DFT results

The (121) surface plane of zinc indium chromium sulfide ZnInCrS4 (Imma) (terminated by a half layer of S over a half layer of Cr, a half layer of S and S, from the bulk band edges) was studied in r2SCAN meta-GGA, where its CBM depth below vacuum equals 4.89 eV. Within HSE06 hybrid DFT, Ag1 C2 Ni1 O6(11-1) surface (C2/c) (terminated by O over O and Ag, from the bulk band edges) is found to have a CBM depth below vacuum of 6.18 eV. The (10-1) surface of TiBO3 (C2/c) (ending in O over TiBO, from the bulk band edges) was studied in r2SCAN+U, where its CBM depth below vacuum equals 3.42 eV. The (010) surface plane of yttrium silver tungsten oxide YAgW2O8 (C2/m) (terminated by Y over 2 O and W, from the bulk band edges) was studied in HSE06 hybrid DFT, where its CBM depth below vacuum equals 1.52 eV. Within HSE06 hybrid DFT, the (100) surface of CsAl(NH2)4 (P4/n) (ending in H over NH, from the bulk band edges) is found to have a CBM depth below vacuum of 0.02 eV. Within r2SCAN+rVV10, the (211) surface plane of GeF2 (germanium(II) fluoride) (Pnma) (terminated by a half layer of F over F, from the bulk band edges) is found to have a CBM depth below vacuum of 2.74 eV. S2 Sb2 Se1(100) surface (Pnma) (terminated by S over SbS, from the bulk band edges) was studied in HSE06 hybrid DFT, where its CBM depth below vacuum equals 4.39 eV. Within HSE06 hybrid DFT, P2 Rb1 S7 V1(10-1) surface (C2) (terminated by P over S, from the bulk band edges) is found to have a CBM depth below vacuum of 3.98 eV. The (101) surface of AgInTeS (I212121) (ending in Te over In, from the bulk band edges) was studied in r2SCAN+rVV10, where its CBM depth below vacuum equals 4.80 eV. The (01-11) surface of Ca10(PO4)6Te (P-3) (ending in O over Ca and O, from the bulk band edges) was studied in HSE06 hybrid DFT, where its CBM depth below vacuum equals 0.35 eV. Within r2SCAN meta-GGA, ordered Hf0.25Ti0.75O2(01-1) surface (P-1) (terminated by TiO over a half layer of O and 2 O, from the bulk band edges) is found to have a CBM depth below vacuum of 4.83 eV. The (11-1) surface of RbVF4·2H2O (C2/c) (ending in Rb over H, from the bulk band edges) was studied in r2SCAN+U, where its CBM depth below vacuum equals 2.49 eV. Within r2SCAN meta-GGA, the (100) surface plane of barium strontium tungsten oxide Ba2SrWO6 (I4/m) (terminated by O over O and Ba2SrWO2, from the bulk band edges) is found to have a CBM depth below vacuum of 2.46 eV. F2 Fe1 O4 P1 Sr1(001) surface (P21/c) (terminated by O over O (out of SrPO), F, SrP (out of SrPO) and O2F, from the bulk band edges) was studied in HSE06 hybrid DFT, where its CBM depth below vacuum equals 4.81 eV. The (20-1) surface of Tl2Hg3S4 (C2/c) (ending in Tl over S, Hg, Tl, HgS2 and S, from the bulk band edges) was studied in HSE06 hybrid DFT, where its CBM depth below vacuum equals 3.63 eV. The (101) surface plane of barium silver oxide BaAg2O2 (I41/amd) (terminated by a half layer of Ag over BaO, from the bulk band edges) was studied in r2SCAN meta-GGA, where its CBM depth below vacuum equals 1.74 eV. As1 B1 Si2(001) surface (I-42d) (terminated by 2 Si over BAs, from the bulk band edges) was studied in r2SCAN meta-GGA, where its CBM depth below vacuum equals 4.79 eV. The (010) surface plane of VOF3 (vanadium trifluoride oxide) (P21/c) (terminated by O over F and F, from the bulk band edges) was studied in HSE06 hybrid DFT, where its CBM depth below vacuum equals 5.76 eV. The (010) surface plane of dysprosium gallium sulfide Dy3GaS6 (Cmc21) (terminated by 2 S over S, from the bulk band edges) was studied in r2SCAN meta-GGA (remark: 4f levels left out), where its CBM depth below vacuum equals 4.70 eV. ordered Mg0.75Hg0.25S(010) surface (Pmn21) (terminated by MgHgS2 over Mg2S2, from the bulk band edges) was studied in r2SCAN meta-GGA, where its CBM depth below vacuum equals 4.04 eV. Within r2SCAN meta-GGA, Fe1 S1 Se1(101) surface (Pmn21) (terminated by S over Fe, from the bulk band edges) is found to have a CBM depth below vacuum of 4.09 eV. Within r2SCAN+rVV10, the (100) surface plane of strontium calcium antimonide Sr2Ca3Sb4 (P21/c) (terminated by Sb over Sr, from the bulk band edges) is found to have a CBM depth below vacuum of 4.36 eV. The (001) surface plane of Ni2V2O7 (nickel(II) pyrovanadate) (P21/c) (terminated by O (out of NiVO) over a half layer of O, NiV (out of NiVO) and O, from the bulk band edges) was studied in HSE06 hybrid DFT, where its CBM depth below vacuum equals 5.04 eV. Within HSE06 hybrid DFT, the (100) surface plane of YAG (yttrium aluminium garnet) (terminated by a half layer of YAl over 2 O, from the bulk band edges) is found to have a CBM depth below vacuum of 1.38 eV.